DFT results

formula, theory, remark, result
Ta2C(0001) (P-3m1) grown on Mo2GaC(0001) (P63/mmc), r2SCAN+rVV10, -, work of separation 6.85 J/m²; shortest distance across 2.91 Å; contact potential 0.30 eV
Fm-3m Co2FeGa(110) on Cmc21 HfGeTe4(010), r2SCAN+rVV10 with HSE06 band edges, this method failed a lab check: a barrier's change between two metals on one substrate, electron barrier 0.75 eV; hole barrier -0.09 eV
WIr on c-BN(110), r2SCAN with HSE06 band edges, this method failed its lab check, electron barrier 3.12 eV; hole barrier 2.66 eV
InSb(100) (F-43m) grown on Si2CN4(100) (Aea2), r2SCAN+rVV10, -, work of separation 0.72 J/m²; shortest distance across 2.09 Å; interface dipole -1.09 eV
Fm-3m Rb2PbCl6(111) on P-3m1 Li2CeN2(0001), r2SCAN+rVV10, -, work of separation 1.23 J/m²; shortest distance across 2.36 Å; interface dipole 3.07 eV
Ag(111)/4H-type SiC(11−20) interface, r2SCAN+rVV10, -, spacing 2.10 Å
Mo0.5W0.5S2 on PtTeSe, r2SCAN+rVV10 with HSE06 band edges, -, electron barrier from the lower sheet into the upper 0.514 eV
BaF2(111) (Fm-3m) grown on Ti(0001) (P63/mmc), r2SCAN+rVV10, this method missed its lab check, electronic permittivity of the film along the normal 2.30